At the DFT-r2SCAN level, a bcc Mo bicrystal with Pd at its Σ3 (110) twist boundary (one segregated atom for every 0.84 nm² of boundary) (remark: not checked against measurements) shows a surface segregation energy from a substitutional site in bulk Mo, solute left at its as-cleaved site (negative if bound) of -1.22 eV.